Computed values

With r²SCAN+rVV10, we obtain for a (11-23)-oriented rhombohedral AlRh3Y2 surface [R-3m, no. 166] a surface energy per unit area of 1.91 J/m2.